First-principles data

With DFT (PBEsol), we obtain for Ag₂CuAu₉ in C2/m, No. 12 a bulk modulus B of 163 GPa.

With r2SCAN meta-GGA, we obtain for CoAl₂ in Fm3̄m, No. 225 a bulk modulus B of 127 GPa.

Calculations on PbGeSi₄N₈ in I4̄, No. 82 with HSE06 hybrid DFT yield a bulk modulus B of 233 GPa.

With EAM (force field), we obtain for Fe₇Ni in Pmmm, No. 47 a bulk modulus B of 164 GPa.

Calculations on SrSiF in R3̄m, No. 166 with SevenNet-l3i5 (machine-learned potential) yield a bulk modulus B of 58 GPa.

Calculations on TaNb₅C₃Se₆ in Cm, No. 8 with rVV10 yield a bulk modulus B of 67 GPa.

Calculations on TaMo in Fd3̄m, No. 227 (constrained to the WMo lattice) with EAM (force field) yield a bulk modulus B of 275 GPa.

Calculations on Al₆NP₄As in P3m1, No. 156 with r2SCAN meta-GGA yield a bulk modulus B of 95 GPa.